First-principles data

Formula & Symmetry & Case & Functional & Atomic volume [Å^3/atom] \\
\hline
strontium lutetium oxide (Sr$_2$Lu$_2$O$_5$) & No. 123 & - & r2SCAN & 16.0 \\
intermetallic TiRuAl$_5$ & No. 123 & under biaxial strain of -1% in the (001) plane & PBEsol & 15.7 \\